Calculated properties

formula; symmetry; system; method; remark; result
zirconium gallium antimonide (Zr2GaSb3); P-4m2; -; DFT-PBEsol; -; density of states within about 0.2 eV of the Fermi level 0.361 states/eV per atom
cobalt zirconium germanide (Co2ZrGe2); I4/mmm; -; optB88-vdW; -; density of states within about 0.2 eV of the Fermi level 0.644 states/eV per atom
Zr2V3Al intermetallic; R-3m; -; DFT (r2SCAN); -; "density of states within about 0.2 eV of the Fermi level 1.666 states/eV per atom; Drude plasma energy (in the basal plane) 3.939 eV; resistivity times mean free path, ρλ (mean over directions) 8.341 10⁻¹⁶ Ω m²; resistivity times mean free path, ρλ (in the basal plane) 8.000 10⁻¹⁶ Ω m²"
ZrPt2SSe5; P3m1; +1.5% uniaxial strain along [0001]; r²SCAN+D3(BJ); -; density of states within about 0.2 eV of the Fermi level 0.093 states/eV per atom
V2W3 intermetallic; R-3m; -; hybrid DFT (HSE06); -; "density of states within about 0.2 eV of the Fermi level 0.450 states/eV per atom; shear modulus (Hill average) 95.64 GPa; Young's modulus (Hill average) 257.4 GPa; elastic constant C11 413.6 GPa; elastic constant C12 196.4 GPa; elastic constant C13 239.1 GPa"
LaRhAsO; P4/nmm; -; vdW-DF-C09; -; density of states within about 0.2 eV of the Fermi level 0.570 states/eV per atom
palladium tin phosphide (Pd5SnP); P4/mmm; -; HSEsol; -; density of states within about 0.2 eV of the Fermi level 0.366 states/eV per atom
W8NbMo; P-1; -1.5% biaxial strain in the (001) plane; hybrid DFT (HSE06); doubtful; density of states within about 0.2 eV of the Fermi level 0.340 states/eV per atom
Pt3Au2 intermetallic; P-3m1; +2% biaxial strain in the (11-20) plane; DFT-PBEsol; -; "density of states within about 0.2 eV of the Fermi level 0.952 states/eV per atom; energy relative to the unstrained cell 12.49 meV/atom; mean in-plane stress, positive in tension 6.394 GPa"
LaYGa2Zn2; P-3m1; -; DFT-PBEsol; -; "density of states within about 0.2 eV of the Fermi level 0.548 states/eV per atom; shear modulus (Hill average) 53.62 GPa; Young's modulus (Hill average) 130.2 GPa; elastic constant C11 164.2 GPa; elastic constant C12 38.04 GPa; elastic constant C13 48.67 GPa"
Al2B; P-3m1; -; r²SCAN+rVV10; -; "density of states within about 0.2 eV of the Fermi level 0.394 states/eV per atom; mean Fermi velocity 9.265 10⁵ m/s"
Rh3PtAl4 intermetallic; Pmmm; -; DFT-PBEsol; -; "density of states within about 0.2 eV of the Fermi level 0.257 states/eV per atom; shear modulus (Hill average) 99.37 GPa; Young's modulus (Hill average) 257.4 GPa; Poisson's ratio (Hill average) 0.295; longitudinal speed of sound in a polycrystal 6.019 km/s; transverse speed of sound in a polycrystal 3.244 km/s"
W2Mo4RuRh intermetallic; Pmmm; -; DFT (r2SCAN); -; density of states within about 0.2 eV of the Fermi level 1.044 states/eV per atom
Ti3Ru2Ga intermetallic; P4/mmm; -; DFT (LDA); -; density of states within about 0.2 eV of the Fermi level 0.606 states/eV per atom
In4N3Sb; Pm; -; MS2; -; density of states within about 0.2 eV of the Fermi level 0.147 states/eV per atom
BaMgZn2 intermetallic; Amm2; -; rev-vdW-DF2; -; "density of states within about 0.2 eV of the Fermi level 0.651 states/eV per atom; mean Fermi velocity 4.743 10⁵ m/s"
TiPdPtAu; I-4m2; -; DFT-PBEsol; -; "density of states within about 0.2 eV of the Fermi level 0.392 states/eV per atom; mean Fermi velocity 4.811 10⁵ m/s; shear modulus (Hill average) 88.15 GPa; Young's modulus (Hill average) 233.0 GPa; elastic constant C11 282.1 GPa; elastic constant C12 189.2 GPa"
Ni3C; R-3c; +1% biaxial strain in the (10-10) plane; DFT-PBEsol; -; "density of states within about 0.2 eV of the Fermi level 0.659 states/eV per atom; energy relative to the unstrained cell 1.567 meV/atom; mean in-plane stress, positive in tension 2.655 GPa"
tungsten tantalum silicide (WTaSi2); P-6m2; on the lattice of WMoSi2; hybrid DFT (HSE06); -; "density of states within about 0.2 eV of the Fermi level 0.426 states/eV per atom; mean Fermi velocity 5.646 10⁵ m/s"
HfPtNi2 intermetallic; P4/mmm; on the lattice of HfPtPd2; DFT (LDA); -; "density of states within about 0.2 eV of the Fermi level 0.428 states/eV per atom; mean Fermi velocity 2.083 10⁵ m/s; largest spin moment on one atom 0.000 μB"
tantalum titanium indium boride (TaTi2InB); P4/mmm; -; r²SCAN+SOC; -; density of states within about 0.2 eV of the Fermi level 0.645 states/eV per atom
La2Rh; R-3m; -; DFT-PBEsol; -; "density of states within about 0.2 eV of the Fermi level 1.041 states/eV per atom; mean Fermi velocity 3.807 10⁵ m/s"
MgDyAlPb2 intermetallic; P3m1; -; DFT (r2SCAN); -; "density of states within about 0.2 eV of the Fermi level 1.261 states/eV per atom; spin polarisation near the Fermi level -84.49 %; largest spin moment on one atom 4.464 μB"
DyPdBi intermetallic; F-43m; -; hybrid DFT (HSE06); not the ground state; "density of states within about 0.2 eV of the Fermi level 2.324 states/eV per atom; spin polarisation near the Fermi level -98.19 %; largest spin moment on one atom 4.948 μB"